{"compound": "amorphous SiO2/HfO2 with an oxide layer of 75% Be and 25% Ta", "method": "r2SCAN", "remark": "a learned potential made the glass", "thickness added by the inserted layer [Å]": 1.65, "formation energy per cation from the crystalline oxide [eV]": 0.479}
{"compound": "amorphous SiO2/HfO2 with an oxide layer of 75% Be and 25% Mo", "method": "r2SCAN", "remark": "a learned potential made the glass", "thickness added by the inserted layer [Å]": 1.96, "formation energy per cation from the crystalline oxide [eV]": 0.402}